Calculated properties

## a-InGaZnO4 at a low density of 5.53 g/cm³, O atom (bonded to 2 In and 1 Ga; 2.87 Å from the defect) at interstitial H (charge -1; as H on metal; nearest metals Ga at 1.6 Å, Zn at 1.7 Å, Ga at 3.1 Å, Ga at 3.1 Å and Ga at 3.1 Å)
DFT-r2SCAN results
remark: such values missed their lab check; a learned potential made the glass; usually not the lowest form at this charge
C_Q(¹⁷O): 4.31 MHz
electric-field-gradient (EFG) asymmetry η: 0.72